First-principles data

| formula | space group | case | theory | remark | result |
|---|---|---|---|---|---|
| (100) tetragonal Sc2ZrIn surface | I4/mmm | 6.6 Å thick film | DFT-r2SCAN | - | mean nearest-neighbour (NN) spacing 3.069 Å; slab thickness d between the centres of the outermost atoms 4.385 Å; separation of the closest pair of atoms 2.983 Å |
| cubic Pd3In | Pm-3m | tungsten substitutional on indium (W(In)), 1 in every 8 substituted | BEEF-vdW | doubtful: it includes the strain energy of another functional's geometry | ΔE_sub 0.9 eV |
| monoclinic Sc4InAlN6 | Pm | neutral vacant nitrogen site (Va(N)) (next to 2 Al, 1 In and 3 Sc), 24 atoms per supercell | DFT-r2SCAN | - | mean radial displacement of the defect's first coordination shell (positive outward) 0.048 Å; greatest distance moved by any host atom 0.378 Å |
| (100) tetragonal CaRh2Al2 surface | P4/nmm | 4.3 Å thick film | DFT (LDA) | - | electron work function 2.8 eV |
| orthorhombic KNbO3 | Amm2 | zirconium substitutional on niobium (Zr(Nb)), 1 in every 8 substituted | DFT-r2SCAN | - | ΔE_sub 0.5 eV |
| (001) orthorhombic Hf6MnZn5 surface | Immm | 13.7 Å thick film | r²SCAN+rVV10 | - | D(E) averaged from about 0.2 eV below to about 0.2 eV above EF 0.678 states/eV per atom |
| (100) triclinic Ti2TaNb3 surface | P-1 | 10.4 Å thick film | DFT-PBEsol | - | D(E) averaged from about 0.2 eV below to about 0.2 eV above EF 1.415 states/eV per atom |
| tetragonal MgCdHg6S8 | P-42m | bromine substitutional on sulfur (Br(S)) (next to 1 Cd and 3 Hg), 1 in every 16 substituted | DFT-r2SCAN | - | lattice parameter a 5.943 Å; lattice parameter c 11.86 Å; mean dopant–neighbour distance over the 4 closest atoms 2.948 Å; relative change in mean atomic volume 2.640 % |